A surface O atom (bonded to H and Si, and to Mn of the adsorbate; 0.1 Å above the adsorbate-free surface's top heavy atom) beside the adsorbed product of the step O-H* + MnCp2 → O-Mn(C5H5)* + CpH on α-cristobalite SiO2(101) surface with 4.9 single silanol groups per nm² (surface concentration Γ = 0.61 nm⁻²) was studied in PBEsol ΔSCF on r2SCAN+rVV10 geometries (remark: its lab check passed, but had no case like this; the product may have lower forms), where its binding energy Eb of the oxygen 1s level with respect to the vacuum level of the surface without adsorbates (calibrated to one measured line) equals 539.07 eV and its ΔBE(O 1s) vs. the substrate peak equals 1.13 eV.